DFT results

Calculations on the gas-phase reaction Al(CH3)3 + SiF(OSiH3)3 → Al(CH3)2F + Si(CH3)(OSiH3)3 (second reactant: a molecular model of a fluoride; surface modeled: silica) with ωB97X-D3(BJ) yield a Al-F distance (new bond in the first product) of 1.67 Å, a Al-F Mayer bond order (new bond in the first product) of 1.06, a Hirshfeld charge on the Al in the first product of 0.65 e, a Si-C distance (new bond in the second product) of 1.84 Å, a Si-C Mayer bond order (new bond in the second product) of 1.22 and a Hirshfeld charge on the Si at the reaction site in the second product of 0.57 e.

With ωB97X-D3(BJ), we obtain for gaseous AlF3(PMe3) (name: trifluoro(trimethylphosphine)aluminium) a Al-F distance (center to ligand) of 1.670 Å, a Al-P distance of 2.397 Å, a F-Al-F angle of 116 degrees, a smallest F-Al-P angle of 101 degrees and a largest F-Al-P angle of 102 degrees.

With ωB97X-D3(BJ), we obtain for an intermediate of the gas-phase ligand exchange TaF5 + Al(N(CH3)2)3 → Ta(N(CH3)2)F4 + Al(N(CH3)2)2F (singlet, with both the old and the new bonds) a Al-F distance (bond that the reaction forms) of 1.83 Å and a Al-F Mayer bond order (bond that the reaction forms) of 0.55.

Calculations on gaseous AlF3(C2H4) with PBE0-D3(BJ) yield a Al-F distance (centre to ligand) of 1.647 Å, a Al-C distance (centre to ligand) of 2.457 Å, an intrinsic atomic orbital charge on the central Al of 1.68 e and a Bader charge on the central Al of 2.55 e.

With ωB97X-D3(BJ), we obtain for the post-reaction complex of the ligand exchange InF₃ + AlH₃ → InHF₂ + AlH₂F in the gas phase (singlet) a Al-F distance (bond that the reaction forms) of 1.66 Å and a Al-F Mayer bond order (bond that the reaction forms) of 1.09.

Calculations on the precursor complex in the gas-phase ligand metathesis of AlF₃ with SiH₂I₂ giving AlF₂I and SiH₂FI (singlet) with ωB97X-D3(BJ) yield a Al-F distance (bond that the reaction breaks) of 1.67 Å, a Al-F Mayer bond order (bond that the reaction breaks) of 0.99, a Si-I distance (bond that the reaction breaks) of 2.47 Å, a Si-I Mayer bond order (bond that the reaction breaks) of 0.99, a Al-I distance (bond that the reaction forms) of 2.71 Å and a Al-I Mayer bond order (bond that the reaction forms) of 0.49.

Calculations on the gas-phase formation of Al(SiH₃)F₂ and HF from AlF₃ and SiH₄ by silylation with ωB97X-D3(BJ) yield a Al-F distance (reacting bond in the first reactant) of 1.64 Å, a Al-F Mayer bond order (reacting bond in the first reactant) of 1.15, a Hirshfeld charge on the Al in the first reactant of 0.86 e, a H-Si distance (reacting bond in the second reactant) of 1.48 Å and a H-Si Mayer bond order (reacting bond in the second reactant) of 0.96.

Calculations on gaseous AlFBr2 (name: dibromofluoroaluminium) with ωB97X-D3(BJ) yield a Al-F distance of 1.640 Å, a Al-Br distance (center to ligand) of 2.215 Å, a Br-Al-Br angle of 121 degrees, a smallest Br-Al-F angle of 119 degrees and a largest Br-Al-F angle of 120 degrees.

Calculations on the product complex of the gas-phase ligand exchange InF3 + Al(CH3)2Cl → InClF2 + Al(CH3)2F (singlet) with ωB97X-D3(BJ) yield a Al-F distance (bond that the reaction forms) of 1.66 Å and a Al-F Mayer bond order (bond that the reaction forms) of 1.10.

With ωB97X-D3(BJ), we obtain for the activated complex through which ReF₆ and Al(CH₃)₃ exchange ligands in the gas phase to form Re(CH₃)F₅ and Al(CH₃)₂F (doublet path) a Al-F distance (forming bond) of 2.03 Å and a Al-F Mayer bond order (forming bond) of 0.27.

With ωB97X-D3(BJ), we obtain for the product complex of the gas-phase ligand exchange TaF5 + Al(N(CH3)2)3 → Ta(N(CH3)2)F4 + Al(N(CH3)2)2F (singlet) a Al-F distance (bond that the reaction forms) of 1.68 Å and a Al-F Mayer bond order (bond that the reaction forms) of 1.10.

With ωB97X-D3(BJ), we obtain for gaseous AlF(NH2)2⁻ (doublet, anion of: diamidofluoroaluminium) (remark: the ion is at best metastable) a Al-F distance of 1.709 Å, a Al-N distance (center to ligand) of 1.846 Å, a smallest F-Al-N angle of 108 degrees, a largest F-Al-N angle of 115 degrees and a N-Al-N angle of 111 degrees.

Calculations on an intermediate of the gas-phase ligand exchange WF6 + AlH(CH3)2 → WHF5 + Al(CH3)2F (singlet, with both the old and the new bonds) with ωB97X-D3(BJ) yield a Al-F distance (bond that the reaction forms) of 1.79 Å and a Al-F Mayer bond order (bond that the reaction forms) of 0.63.